{"compound": "antipolar Pbca ZrO2 doped with 12.5 cat.% Si that successively fills adjacent cation planes perpendicular to the b axis of the polar phase", "system": "Zr28Si4O64 cell at its equilibrium lattice parameters", "method": "r²SCAN+rVV10", "Si effective coordination number": 4.3, "mean bond distance of Si to its bonded neighbours [angstrom]": 1.702, "Zr effective coordination number": 6.6, "mean bond distance of Zr to its bonded neighbours [angstrom]": 2.143, "O effective coordination number": 2.8, "mean bond distance of O to its bonded neighbours [angstrom]": 2.035}
{"compound": "Si-doped t-ZrO2 (P42/nmc, 6.25% Si on cation sites)", "system": "fully relaxed Zr30Si2O64 supercell, one special quasi-random structure", "method": "r²SCAN+rVV10", "Si effective coordination number": 4.0, "mean bond distance of Si to its bonded neighbours [angstrom]": 1.676, "Zr effective coordination number": 6.5, "mean bond distance of Zr to its bonded neighbours [angstrom]": 2.140, "O effective coordination number": 3.0, "mean bond distance of O to its bonded neighbours [angstrom]": 2.079}
{"compound": "polar o-Hf0.5Zr0.5O2 with 9.38% of the cations replaced by Si", "system": "fully relaxed Zr15Hf14Si3O64 supercell, one special quasi-random structure", "method": "r²SCAN+rVV10", "Si effective coordination number": 4.8, "mean bond distance of Si to its bonded neighbours [angstrom]": 1.752, "Hf effective coordination number": 6.3, "mean bond distance of Hf to its bonded neighbours [angstrom]": 2.110, "Zr effective coordination number": 6.4, "mean bond distance of Zr to its bonded neighbours [angstrom]": 2.131}
{"compound": "monoclinic (P21/c) HfO2 with Si on 6.25% of the cation sites and uncompensated vacancies on 1.56% of the O sites", "system": "stress-free, one quasi-random Hf30Si2O63 cell", "method": "r²SCAN+rVV10", "Si effective coordination number": 3.9, "mean bond distance of Si to its bonded neighbours [angstrom]": 1.758, "Hf effective coordination number": 6.5, "mean bond distance of Hf to its bonded neighbours [angstrom]": 2.114, "O effective coordination number": 3.1, "mean bond distance of O to its bonded neighbours [angstrom]": 2.081}
{"compound": "anatase-based superlattice with TiO2 and SiO2 layers parallel to the (001) plane", "system": "3/1 cation-layer period, stress-free, C2 symmetry", "method": "r²SCAN+rVV10", "remark": "not checked against measurements", "effective coordination number (ECoN) of Si": 5.8, "largest deviation of Si from its ideal lattice site [angstrom]": 0.09, "largest deviation of O from its ideal lattice site [angstrom]": 0.47}
{"compound": "Si-doped antipolar orthorhombic Pbca HfO2 with 6.25% of the cation sites occupied by Si", "system": "epitaxially strained to the (001) plane of the polar phase at -1% biaxial strain, in its own lowest-energy orientation, single Hf30Si2O64 SQS", "method": "r²SCAN+rVV10", "Si effective coordination number": 4.7, "mean bond distance of Si to its bonded neighbours [angstrom]": 1.765, "Hf effective coordination number": 6.8, "mean bond distance of Hf to its bonded neighbours [angstrom]": 2.130, "O effective coordination number": 3.2, "mean bond distance of O to its bonded neighbours [angstrom]": 2.087}
{"compound": "Si-doped t-Hf0.5Zr0.5O2 (P42/nmc, 6.25% Si on cation sites)", "system": "epitaxially strained to the (111) plane of the polar phase at +3% biaxial strain, in its own lowest-energy orientation, single Hf15Zr15Si2O64 SQS", "method": "r²SCAN+rVV10", "remark": "the tetragonal cell is distorted, and is tetragonal only on average", "Si effective coordination number": 4.0, "mean bond distance of Si to its bonded neighbours [angstrom]": 1.663, "Hf effective coordination number": 6.1, "mean bond distance of Hf to its bonded neighbours [angstrom]": 2.115, "Zr effective coordination number": 6.6, "mean bond distance of Zr to its bonded neighbours [angstrom]": 2.152}
{"compound": "Pbca HfO2 doped with 3.12% Si on the cation sublattice plus 1.56% uncompensated vacancies on the O sublattice", "system": "fully relaxed Hf31SiO63 supercell, one special quasi-random structure", "method": "r²SCAN+rVV10", "Si effective coordination number": 2.9, "mean bond distance of Si to its bonded neighbours [angstrom]": 1.777, "Hf effective coordination number": 6.8, "mean bond distance of Hf to its bonded neighbours [angstrom]": 2.130, "O effective coordination number": 3.4, "mean bond distance of O to its bonded neighbours [angstrom]": 2.118}